Calculated properties

The reaction O-H* + SiH3Cl → O-SiH3* + HCl (first ligand exchange) on (101) face of α-cristobalite (SiO2) bearing 4.9 single silanols (≡Si–OH) per square nanometre (computational cell spanning 1.63 nm^2) was studied in r²SCAN+rVV10 (remark: so low a frequency is only rough), where its lower bound on the transition state's imaginary frequency equals 193 cm-1.
Within DFT-r2SCAN, the Ba_{Hf}–Zr_{Hf} center in baddeleyite-type hafnia (charge state -2) is found to have a Bader charge of O (one atom 0.9 Å from the defect's centre) of -1.27 e, a Bader charge of O (one atom 2.4 Å from the defect's centre) of -1.29 e, a Bader charge of O (one atom 2.5 Å from the defect's centre) of -1.36 e, a Bader charge of O (one atom 2.6 Å from the defect's centre) of -1.29 e, a Bader charge of Hf (one atom 2.8 Å from the defect's centre) of 2.63 e and a Bader charge of O (one atom 2.8 Å from the defect's centre) of -1.36 e.
Within DD-PBE0 on HSE06 geometries, Al on Si's site next to Al on Si's site in HfSiO4 in I41/amd (charge -1, spin 1/2, about Cs symmetry, nucleus: Al with 4 O at 1.70 to 1.81 Å, part of the defect, 1.81 Å from the atom with the most spin) (remark: this charge is never the stable one) is found to have a net spin on the atom (in its Voronoi cell) of -0.005 electrons.
an Al vacancy near the interface of Al2O3 on Al0.25Ga0.75N(0001) (0.8 Å into the Al0.25Ga0.75N from interface 1, the Ga face, (0001), of Al0.25Ga0.75N against Al2O3, at a site bonded to 3 N + 1 O, Fermi level at the VBM of Al0.25Ga0.75N, against fcc Al) was studied in DFT-r2SCAN (remark: one site in one model; not checked against measurements), where its formation energy (charge -1) equals 10.02 eV, its formation energy (charge -2) equals 11.36 eV and its formation energy (charge -3) equals 13.27 eV.
Within r²SCAN+rVV10, the band of the bend of OH bonded to Ga and In (one mode per cell) at the reacting site before the step O-Si(SiCl3)Cl2* + H2O → O-Si(SiCl3)Cl(OH)* + HCl (earlier: Si2Cl6 binds at O-H and loses Cl as HCl; SiCl3 = trichlorosilyl) on amorphous InGaZnO4 with a surface OH density of 6.9 nm⁻² (slab model with a cell area of 1.2 nm²) (remark: not checked against measurements; one small patch, and a learned potential made the glass) is found to have an infrared intensity (per cell, field normal to the surface) of 1.3 km/mol.
An O atom (bonded to 3 Ga; 2.65 Å from the defect) at an O vacancy holding two H (charge 0; as two H on metals; the missing O was bonded to 3 Ga; nearest metals Ga at 1.6 Å, Ga at 2.0 Å, Ga at 2.1 Å, Ga at 3.0 Å and Ga at 3.6 Å) in Ga2O3 (amorphous) was studied in LAK on r²SCAN geometries (remark: such values missed their lab check; a learned potential made the glass), where its quadrupole coupling C_Q of ¹⁷O equals 5.64 MHz.
a rearranged configuration of clean monoclinic ZrO2(001) after HF adsorption at 11.2 molecules/nm² (in-plane supercell area: 1.07 nm2) was studied in r²SCAN+rVV10 (remark: a rebuilt layer, which a real surface needn't reach; from a provisional projection), where its mean F-Zr ICOHP (added F bonded to 2 Zr) equals -3.66 eV and its mean F-Zr bond order ICOBI (added F bonded to 2 Zr) equals 0.38.
An O atom (in C4H11O3Ti; bonded to C and Ti, and to Ti of the surface) of the adsorbed product of the step O-Ti(OEt)3* + H2O → O-Ti(OH)(OEt)2* + EtOH (earlier: Ti(OEt)4 monomer binds at O-H and loses OEt as EtOH) on anatase TiO2(001) hydroxylated to 4.7 terminal OH groups/nm² (coverage 0.78 × 10¹⁴ cm⁻²) was studied in r²SCAN on r²SCAN+rVV10 geometries (remark: the real surface's full reconstruction is left out; the product may have lower forms), where its Bader charge of O (ground state) equals -1.17 e, its Bader charge of O (with the core hole, counting its charge) equals -0.73 e and its adsorbate's gain of Bader electrons with the core hole (which overstates the charge transfer) equals 0.29.
N2H4 adsorbed on Ru(0001) precovered with 2,4-dimethylpentadienyl at 1.3 per nm² (1.59 nm² cell, dmpd: 2,4-dimethylpentadienyl) was studied in optB88-vdW//rev-vdW-DF2 (remark: the same calculation in rev-vdW-DF2 missed its lab check on clean surfaces), where its adsorption energy (negative if bound) equals -1.36 eV.
Within DFT-HSE06, model 3 of an O vacancy near the interface of SiO2 on polar 4H-SiC faces (3.8 Å into the a-SiO2 from interface 1, (0001) Si face of 4H-SiC in contact with SiO2, bonded to 2 Si) (remark: one site in one model; a metastable level; includes a wider rearrangement of the stack; the carrier is trapped on other atoms nearby; its rebonding leaves an atom further out short of a bond; this method missed its lab check; includes rebonding) is found to have a mass-weighted displacement ΔQ between the charge states (+1/0) of 19.7 amu^½ Å.
Co_{Hf} in ordered Hf0.5Zr0.5O2 in Pc (polar orthorhombic phase, Hf and Zr in alternate (001) planes, charge -1, spin 2, about C1 symmetry, nucleus: Zr with 7 O at 2.00 to 2.29 Å, 3.54 Å from the atom with the most spin) was studied in DD-PBE0 on HSE06 geometries (remark: hardly checked against measurements for such a metal; the isotropic part lacks core polarization), where its axial ⁹¹Zr hyperfine coupling b (A∥ = a + 2b) equals -0.41 MHz.
Within DFT-HSE06, the Sn_{Ga}–Zn_{Ga} center in zincblende gallium arsenide in F-43m (lowest-energy configuration for each charge state) is found to have a change in formation energy at a hydrostatic volume change of -1.5% (charge 0) of 70 meV, a change in formation energy at a hydrostatic volume change of +1.5% (charge 0) of -68 meV, a change in formation energy at -2% biaxial strain in the (001) plane in the most favourable orientation (charge 0) of 102 meV, a change in formation energy at +2% biaxial strain in the (001) plane in the most favourable orientation (charge 0) of -109 meV, a change in formation energy at -1% strain under uniaxial stress along [110] in the most favourable orientation (charge 0) of 24 meV and a change in formation energy at +1% strain under uniaxial stress along [110] in the most favourable orientation (charge 0) of -27 meV.
Interstitial N in Zn2SnO4 in P4122 was studied in r²SCAN with HSE06 band edges (remark: a lower state may be missing; the host's gap may be too narrow), where its transition level above valence band (+2/+1) equals 1.29 eV, its transition level below conduction band (+2/+1) equals 1.98 eV, its transition level above valence band (+1/0) equals 2.22 eV and its transition level below conduction band (+1/0) equals 1.05 eV.
Within PBEsol on r²SCAN geometries, Ta diffusing by the vacancy mechanism in titanium silicon carbide in P6_3/mmc (Ta substituting for Si together with an Si vacancy as the initial state, whose lowest-energy solute-vacancy complex places Ta on an Ti site) (remark: not checked against measurements; the host rearranges differently round the pair and the lone vacancy) is found to have a solute-vacancy binding energy (positive if they attract) of 0.07 eV.
Within HSE06 + one-dimensional multiphonon theory, the F_{C}–V_{C} center in 4H-silicon carbide in P6_3mc (C h site and C k site, spin polarization 1 μB at q=+2, 0 μB at q=+1, metastable atomic arrangement at q=+2) (remark: it has rearranged away from the named sites; from an extrapolated curve; such values missed their lab check badly, and real capture can be far faster) is found to have a direct multiphonon capture cross-section at 300 K (hole capture at charge +1) of 4.2e-17 cm², a direct multiphonon capture cross-section at 150 K (hole capture at charge +1) of 7.6e-18 cm², a direct multiphonon capture cross-section at 450 K (hole capture at charge +1) of 8.4e-17 cm², a direct multiphonon capture coefficient at 300 K (hole capture at charge +1) of 3.8e-10 cm³/s and an activation energy of the capture cross-section near 300 K (hole capture at charge +1) of 0.05 eV.
the ligand-dissociation step Ir(CH3C(O)CHC(CH2)O)* ⟶ Ir* + CH3C(O)CHC(CH2)O* at the Ir(100) surface was studied in rev-vdW-DF2 (remark: this method missed its lab check; the barrier may be too low, as DFT didn't follow the whole path), where its activation barrier from the adsorbed reactant equals 0.71 eV.
the dissociation of adsorbed SiH3N(CH3)2 into adsorbed N(CH3)2 and SiH3 on the Si-terminated TaSi2(10-12) surface precovered with 11.8 silicon atoms per nm² (periodic surface cell of 1.53 square nanometres) was studied in optB88-vdW//rev-vdW-DF2 (remark: the same calculation in rev-vdW-DF2 missed its lab check on clean surfaces' barriers), where its activation barrier from the adsorbed reactant equals 0.54 eV, its reverse activation barrier from the separately adsorbed products equals 1.20 eV and its energy of the transition state relative to the gas-phase reactant equals -0.55 eV.
the gas-phase dissociative electron attachment e⁻ + NiH(iPr-amd) → Ni(iPr-amd)⁻ (rearranged) + H (iPr-amd: N,N'-diisopropylacetamidinato) was studied in r²SCAN-D4//ωB97X-D3(BJ) (remark: not checked against measurements; lacks the spin-orbit correction), where its thermochemical threshold energy at 0 K equals 2.28 eV.
Within LAK on r²SCAN geometries, a Ga atom (bonded to 4 O at 1.83 to 1.89 Å) (the 2nd highest in coupling of 3 such) in amorphous GaZnO_x (Ga/Zn = 1/1) (defect-free quenched configuration #7) (remark: such values missed their lab check; a learned potential made the glass) is found to have a quadrupole coupling C_Q of ⁷¹Ga of 14.9 MHz.
The reaction C3H8(g) → CH(CH3)2* + H* (dissociative adsorption; CH(CH3)2 goes to the Al adatom and H to the N rest atom) at an adatom and the nearest rest atom (bare Al and bare N) on clean AlN(000-1)-2×2 with Al adatoms (1.00 nm² cell) was studied in HSE06-D3(BJ)//r²SCAN+rVV10 (remark: not checked against measurements), where its adsorption energy before reaction (negative if bound) equals -0.78 eV and its reaction energy (from the separated reactants to the product) equals -2.50 eV.
Within HISS, the Sn_{Si}–Te_{Si} center in diamond cubic silicon in Fd-3m (μ_tot(q = +1) = 1 μB, μ_tot(q = 0) = 0 μB) (remark: depends on the cell's size; such values missed their lab check) is found to have a relaxation energy (charge +1, from the geometry of charge 0) of 0.01 eV, a Huang Rhys factor (charge +1, from the geometry of charge 0) of 0.39, an effective phonon energy (charge +1, along the +1/0 configuration coordinate) of 33 meV, a relaxation energy (charge 0, from the geometry of charge +1) of 0.01 eV, a Huang Rhys factor (charge 0, from the geometry of charge +1) of 0.37 and an effective phonon energy (charge 0, along the +1/0 configuration coordinate) of 32 meV.
Within RPBE-D3//r²SCAN+rVV10, SiF4 adsorbed on bare In0.5Ga0.5As(110) (coverage 0.69 per nm², intact) (remark: the same calculation in r2SCAN+rVV10 missed its lab check; the alloy is an ordered stand-in) is found to have an adsorption energy (negative if bound) of -0.25 eV.
An O atom (bonded to 4 Zn; 3.05 Å from the defect) at an O vacancy holding two H (charge +2; as one H on metal and a hydroxyl; the missing O was bonded to 4 Zn; nearest metals Zn at 1.9 Å, Zn at 1.9 Å, Zn at 2.3 Å, Zn at 2.9 Å and Zn at 3.1 Å) in amorphous GaZnO_x (Ga/Zn = 1/5) was studied in HSE06 on r²SCAN geometries (remark: such values missed their lab check; a learned potential made the glass), where its quadrupole coupling C_Q of ¹⁷O equals 2.17 MHz.
An O atom (bonded to 1 In and 2 Ga; 3.57 Å from the defect) at interstitial H (charge +1; as a hydroxyl; nearest metals Ga at 2.5 Å, In at 2.6 Å, In at 2.8 Å, In at 2.8 Å and In at 3.1 Å) in amorphous oxide with a metal composition of In:Ga:Zn = 2:3:1 was studied in LAK on r²SCAN geometries (remark: such values missed their lab check; a learned potential made the glass), where its quadrupole coupling C_Q of ¹⁷O equals 5.66 MHz.